Compound & Case & Method & Remark & Total electron-impact ionization cross section at 100 eV [Å²] & Total electron-impact ionization cross section at 200 eV [Å²] & Total electron-impact ionization cross section at 500 eV [Å²] & Total electron-impact ionization cross section at 1000 eV [Å²] \\
\hline
gaseous NiClBr & name: bromochloronickel & binary-encounter-Bethe (BEB) theory on G0W0 levels//ωB97X-D3(BJ) & not checked against measurements & 9.99 & 8.26 & 5.14 & 3.22 \\